{"formula": "Ru(0001) bonded to caesium chloride-structured RuSi(110)", "xc": "r2SCAN+rVV10", "interfacial cleavage energy [J/m^2]": 4.88, "W_adh (upper limit 2 × metal surface energy) [J/m^2]": 4.88, "Young's contact angle [deg]": 60, "interlayer distance at the interface [Å]": 2.04}
{"formula": "PtSi(011)/Tb(10-10) interface", "xc": "r2SCAN+rVV10", "work of separation (WoS) [J/m^2]": 3.92, "shortest nearest-neighbor distance across the interface [Å]": 2.88, "Φ(PtSi) − Φ(Tb) [eV]": 1.60}
{"formula": "TiO2(100) [P4_2/mnm]/cubic GeTe(100) interface", "xc": "r2SCAN+rVV10", "work of separation (WoS) [J/m^2]": 0.29, "shortest nearest-neighbor distance across the interface [Å]": 2.00, "interface dipole [eV]": 0.74}
{"formula": "ZrAl3(001)/TiN(100) interface", "xc": "r2SCAN+rVV10", "work of separation (WoS) [J/m^2]": 1.71, "shortest nearest-neighbor distance across the interface [Å]": 2.18, "Φ(ZrAl3) − Φ(TiN) [eV]": 1.44}
{"formula": "Ni5Ge3(001)/ScAl3N4(010) [wurtzite (11-20)] interface", "xc": "r2SCAN+rVV10", "remark": "this method failed a lab check: work of separation", "work of separation (WoS) [J/m^2]": 1.92}
{"formula": "AuSn(0001)/K2SiF6(111) interface", "xc": "r2SCAN+rVV10", "remark": "this method failed a lab check: work of separation", "work of separation (WoS) [J/m^2]": 0.36}
{"formula": "YSi(010)/ScBO3(10-11) interface", "xc": "r2SCAN+rVV10", "remark": "this method failed a lab check: work of separation", "work of separation (WoS) [J/m^2]": 1.34}
{"formula": "Rh(001) bonded to ZrO2(210) (polar orthorhombic hafnia type)", "xc": "r2SCAN+rVV10", "remark": "this method failed a lab check: a work of adhesion's change between two substrates", "interfacial cleavage energy [J/m^2]": 1.73, "W_adh (upper limit 2 × metal surface energy) [J/m^2]": 1.73, "Young's contact angle [deg]": 116}
{"formula": "KHoS2(10-14)/orthorhombic BaTiO3(010) interface", "xc": "r2SCAN+rVV10", "work of separation (WoS) [J/m^2]": 0.80, "shortest nearest-neighbor distance across the interface [Å]": 2.21, "interface dipole [eV]": 0.49}
{"formula": "ZnTe(110)/Te(10-10) interface", "xc": "r2SCAN+rVV10", "work of separation (WoS) [J/m^2]": 0.39, "shortest nearest-neighbor distance across the interface [Å]": 2.92, "interface dipole [eV]": 0.50}
{"formula": "In(101)/Tb2O2Te(101) interface", "xc": "r2SCAN+rVV10", "remark": "this method failed a lab check: work of separation", "work of separation (WoS) [J/m^2]": 0.76}
{"formula": "WSi2(101)/LaYO3(001) interface", "xc": "r2SCAN+rVV10", "remark": "this method failed a lab check: work of separation", "work of separation (WoS) [J/m^2]": 1.71}
{"formula": "LuPd(110)/CaCrO4(110) interface", "xc": "r2SCAN+rVV10", "remark": "this method failed a lab check: work of separation", "work of separation (WoS) [J/m^2]": 2.27}
{"formula": "CdSnAs2(110)/RbO(001) interface", "xc": "r2SCAN+rVV10", "work of separation (WoS) [J/m^2]": 0.43, "shortest nearest-neighbor distance across the interface [Å]": 3.53, "interface dipole [eV]": 3.10}
{"formula": "rhombohedral CuAlO2(01-12)/BaSe(100) interface", "xc": "r2SCAN+rVV10", "work of separation (WoS) [J/m^2]": 0.56, "shortest nearest-neighbor distance across the interface [Å]": 2.71, "interface dipole [eV]": 0.51}
{"formula": "Mo2N(001)/NiSi(111) interface", "xc": "r2SCAN+rVV10", "work of separation (WoS) [J/m^2]": 3.38, "shortest nearest-neighbor distance across the interface [Å]": 1.85, "Φ(Mo2N) − Φ(NiSi) [eV]": -0.93}